Calculated properties

LaNdRh4Pt6 (Immm) by HSE (remark: doubtful: it includes the strain energy of another functional's geometry) => energy relative to the composition-weighted average of LaRh$_2$Pt$_3$ and NdRh$_2$Pt$_3$ in their Cmmm forms 90.42 meV per atom